First-principles data

With r²SCAN, we obtain for Ca2PtGa3 in Cm a perceptual lightness L* of 78, an a* of -1, a b* (CIELAB color) of 0.00 and a CIE 1976 a,b chroma of 1. With r²SCAN, we obtain for EuCu in Pm-3m a perceptual lightness L* of 70, an a* of -6, a b* (CIELAB color) of -5 and a CIE 1976 a,b chroma of 8. With r²SCAN, we obtain for TaNb2W2 in Cmcm a perceptual lightness L* of 79, an a* of 1, a b* (CIELAB color) of 2 and a CIE 1976 a,b chroma of 2. Calculations on HfPd5Zn in P4/mmm with r²SCAN yield a perceptual lightness L* of 77, an a* of -2, a b* (CIELAB color) of -9 and a CIE 1976 a,b chroma of 9. Calculations on ThNiAs in I41md with r²SCAN yield a perceptual lightness L* of 74, an a* of -4, a b* (CIELAB color) of 6 and a CIE 1976 a,b chroma of 7. With r²SCAN, we obtain for ScNb2Ge2 in P4/mbm a perceptual lightness L* of 77, an a* of -1, a b* (CIELAB color) of 2 and a CIE 1976 a,b chroma of 2. Calculations on Ni5AuZn4 in P4/mmm with r²SCAN yield a perceptual lightness L* of 80, an a* of -1, a b* (CIELAB color) of 11 and a CIE 1976 a,b chroma of 11. Calculations on YZr2Ag in P4mm with r²SCAN yield a perceptual lightness L* of 81, an a* of 2, a b* (CIELAB color) of 6 and a CIE 1976 a,b chroma of 6.